a search for surface states (r²SCAN) predicts that BaSrCu<sub>2</sub>TeSeF<sub>2</sub> [P4/nmm, tetragonal] (remark: may differ on a face or cut of like energy) has a calculated surface E<sub>g</sub> with a semi-local functional of 1.18 eV.
r²SCANh gives Ag<sub>3</sub>AuIn<sub>2</sub>(SO<sub>4</sub>)<sub>6</sub> [P-1, triclinic] a calculated min. direct gap of 1.49 eV, a density of 4.51 g/cm^3 and a decomposition energy (negative if stable) of 22 meV per atom.
HSE gives YCdTiO<sub>4</sub>F [Pnma, orthorhombic] a calculated min. direct gap of 4.27 eV and a density of 5.02 g/cm^3.
r²SCAN predicts that La<sub>5</sub>Se<sub>7</sub> [C2/m, monoclinic] has a V/N of 30.4 Å³ per atom.
r²SCAN predicts that CaGe2O5 [P-1] has an E<sub>f</sub> of -2.27 eV per atom.
r²SCAN+rVV10 predicts that NiSc<sub>7</sub>I<sub>12</sub> [R-3, rhombohedral] has a calculated band gap of 0.28 eV.
r²SCAN+U gives Li2Ni2Mo3O12 [P-1] an E<sub>f</sub> of -1.92 eV per atom.
r²SCAN gives the (10-11) surface plane of Ta<sub>2</sub>Be<sub>17</sub> [R-3m, rhombohedral] a specific surface energy of 2.68 J m⁻².
r²SCAN+rVV10 gives Na<sub>2</sub>LuBiTe<sub>4</sub> [P2/c, monoclinic] a bulk modulus of 34 GPa.
r²SCAN+rVV10 gives ZnGa<sub>2</sub>Ge<sub>2</sub>Te<sub>2</sub>S [P-3m1, trigonal] a V/N of 25.7 Å³ per atom.
HSEsol predicts that Ga<sub>15</sub>PbSnSb<sub>15</sub> [Cm, monoclinic] has a calculated band gap of 0.32 eV.
r²SCAN predicts that YZrN<sub>2</sub> [R-3m, rhombohedral] has a shear modulus G of 156 GPa and a Young's modulus of elasticity of 378 GPa.
r²SCAN predicts that LiHg10Zn6RuO18 [P1] has a shear modulus G of 15 GPa and a Young's modulus of elasticity of 40 GPa.
r²SCAN gives C2A (Ca<sub>2</sub>Al<sub>2</sub>O<sub>5</sub>) [Pbam, orthorhombic] a total magnetic moment per atom of 0.00 μ_B/atom.
r²SCANh predicts that LiYMg<sub>7</sub>Zn<sub>15</sub>N<sub>16</sub> [P3m1, trigonal] has a density of 5.59 g/cm^3.
r²SCAN gives HfZr2TiSi6Se2 [P4mm] a V/N of 17.5 Å³ per atom.
r²SCAN predicts that Zr<sub>4</sub>Pt<sub>5</sub>Sn<sub>4</sub> [P-43m, cubic] has an E<sub>f</sub> of -0.98 eV per atom.
the study of doping limits (r²SCAN+rVV10, against HSE06's band edges) gives ordered WSe<sub>1.5</sub>S<sub>0.5</sub> [Cmce, orthorhombic] an n-type doping limit below the conduction band minimum of -0.99 eV.
r²SCAN gives the (10-10) surface plane of LaNi<sub>2</sub>Ir<sub>3</sub> [P6/mmm, hexagonal] (treated as non-magnetic) a specific surface energy of 2.27 J m⁻².
r²SCAN predicts that Li13Nb16O32 [P-3m1] has a total magnetic moment per atom of 0.00 μ_B/atom.
r²SCAN+rVV10 predicts that the (201) surface of Sr2HfSe4 [Pbam] has an IP of 4.76 eV.
r²SCAN with spin-orbit coupling gives half-Heusler ZrNiGe (temperature: 300, doping: 20) an electron conductivity effective mass m*<sub>c</sub> (n = 10²⁰ cm⁻³, T = 300 K) of 0.69 m_0, a doping-optimized n-type power factor at 300 K for a 10 fs scattering time of 17.7 μW/(cm K²), a doping-optimised n-type power factor along the most favourable axis at 300 K for a 10 fs scattering time of 17.7 μW/(cm K²), a p-type conductivity mass at 300 K and a doping level of 10²⁰ cm⁻³ of 0.91 m_0, a (S²σ)_max for hole doping (CRTA, τ = 10 fs, T = 300 K) of 20.8 μW/(cm K²) and a doping-optimized p-type power factor along the most favorable axis at 300 K for a 10 fs scattering time of 20.8 μW/(cm K²).
r²SCAN gives Pt<sub>3</sub>Ge<sub>2</sub> [Cmcm, orthorhombic] an E<sub>f</sub> of -0.43 eV per atom.
r²SCAN predicts that Mg2SnSe3 [C2/c] has an E<sub>f</sub> of -1.05 eV per atom.
r²SCAN+rVV10 gives InGa3As4 [P-43m] a total magnetic moment per atom of 0.00 μ_B/atom.
r²SCAN gives the (10-1) surface plane of Y<sub>5</sub>Ta<sub>2</sub>O<sub>12</sub> [C2/m, monoclinic] a WF of 2.75 eV.
r²SCAN predicts that FeGaB [Cmcm, orthorhombic] has a V/N of 10.3 Å³ per atom.
r²SCAN predicts that Ti<sub>16</sub>Ru<sub>15</sub>Sb [R3m, rhombohedral] has a V/N of 14.7 Å³ per atom.
the RPA on formation and cohesion (on r²SCAN's orbitals) gives ordered Ta<sub>0.5</sub>Nb<sub>0.5</sub>C [P6<sub>3</sub>/mmc, hexagonal] a RPA-calculated E<sub>form</sub> of -0.72 eV per atom and a RPA cohesive energy of 8.03 eV per atom.
r²SCAN gives LaIr<sub>2</sub> [Fd-3m, cubic] an E<sub>f</sub> of -0.79 eV per atom.
r²SCAN predicts that Co<sub>2</sub>GeSb<sub>3</sub> [Pm, monoclinic] has an E<sub>f</sub> of -0.01 eV per atom.
r²SCAN gives CaAl12O19 [P63/mmc] a V/N of 9.1 Å³ per atom.